DFT results

Formula & System & Method & Bader charge of C (ground state) [e] & Bader charge of C (with the core hole, counting its charge) [e] & Adsorbate's gain of Bader electrons with the core hole (which overstates the charge transfer) \\
\hline
clean TiN(100) & C atom (bonded to O and Ru, and to Ti of the surface; one of 2 alike) of intact adsorbed tricarbonyl(2,3-dimethylbutadiene)ruthenium, 0.86 nm⁻² coverage & r2SCAN on r2SCAN+rVV10 geometries & 0.56 & -0.14 & 1.02 \\